Computed values

compound  space group  system  theory  remark  result
Ba2ZnBi2  Ibam  C incorporated on the Bi sublattice, in the growth that favours it most  r2SCAN+rVV10 with HSE06 band edges  further charges may be stable  formation energy E_f of the defect with charge +1 for a Fermi level at the top of the valence band 3.93 eV; formation energy E_f of the defect with charge -1 for a Fermi level at the top of the valence band 4.04 eV
hafnium pyroarsenate  P21/c  N incorporated on the O sublattice, site 4e at 0.46 0.07 0.36, in the growth that favours it most  r2SCAN with HSE06 band edges  further charges may be stable  formation energy E_f of the defect with charge +2 for a Fermi level at the top of the valence band 0.47 eV; formation energy E_f of the defect with charge +1 for a Fermi level at the top of the valence band 2.44 eV; formation energy E_f of the defect with charge 0 for a Fermi level at the top of the valence band 4.34 eV; formation energy E_f of the defect with charge -1 for a Fermi level at the top of the valence band 7.42 eV